Simulation summary

1. SnSi2 in P3m1, Mg on the Si site (Mg_Si) (site 6 of 8), 1 in 32: PBEsol (remark: doubtful) substitution energy E_sub 0.98 eV
2. RbLi2H3 in P-3m1, Zn on the Li site (Zn_Li), 1 in 8: r2SCAN substitution energy E_sub 2.07 eV
3. ZrTaB4 in P6/mmm, Mo substituting for Zr, 1 in 4: MACE-MPA-0 (machine-learned potential) substitution energy E_sub 2.59 eV
4. body-centered cubic Rb, Sr on a lattice site (Sr_Rb), 1 in 32: PBEsol substitution energy E_sub 0.52 eV
5. PbSnSSe in Pmm2, Cl on the Se site (Cl_Se), 1 in 8: PBEsol (remark: doubtful: it includes the strain energy of another functional's geometry) substitution energy E_sub -0.22 eV
6. A15 Mo3Os in Pm-3n, Fe on the Os site (Fe_Os), 1 in 8: SevenNet-l3i5 (machine-learned potential) substitution energy E_sub 0.08 eV
7. Na2Zn2O3 in P43212, N on the O site (N_O) (4-fold site), 1 in 12: SevenNet-l3i5 (machine-learned potential) substitution energy E_sub 4.39 eV
8. W2MoGe2Si4 in Fmm2, Ti substituting for W (next to 2 Ge and 8 Si), 1 in 6: r2SCAN+SOC (remark: doubtful: it includes the strain energy of another functional's geometry) substitution energy E_sub -0.53 eV